Calculated properties

compound & space group & case & method & remark & result \\
\hline
InGaZnO$_{4}$ with an amorphous structure & - & Ga atom (bonded to 5 O; 3.96 Å from the defect) at an O vacancy (charge 0; the missing O was bonded to 1 In and 3 Zn; nearest metals Zn at 1.6 Å, In at 1.7 Å, Zn at 1.8 Å, Zn at 2.8 Å and Zn at 3.3 Å) & HSE06 on r2SCAN geometries & such values missed their lab check; a learned potential made the glass; includes a lasting rearrangement of the glass & ⁷¹Ga C_Q 3.9 MHz \\
Dy2O3 & Ia-3 & Ge on Dy's site, on the 8a site with 6 O neighbours at a mean 2.28 Å & r2SCAN with HSE06 band edges & the host's gap may be too narrow; this method missed its lab check; 4f levels left out & transition level (-/+) above E$_{v}$ 3.59 eV; transition level (-/+) below E$_{c}$ 1.87 eV \\
reaction RuO(tmm)* → RuO* + tmm* on Ru(0001) & - & tmm: trimethylenemethane & optB88-vdW//rev-vdW-DF2 & this method puts whole depositions too far uphill & reaction energy with each species adsorbed separately -0.12 eV \\
monoclinic As$_{2}$Se$_{3}$ & - & Ta$_{i}$ defect & r2SCAN+rVV10 with HSE06 band edges & a lower state may be missing & zero-phonon line for hole capture in charge state -1 1.08 eV; d$_{FC}$ (hole capture, initial charge state -1) 0.27 eV; PL band width W(300 K) for hole capture by the -1 state 0.28 eV \\